Calculated properties

At the r2SCAN+U+rVV10 level, hexagonal Cl₆FeMo in P6̄2m shows an atomic volume of 25 Å³ per atom.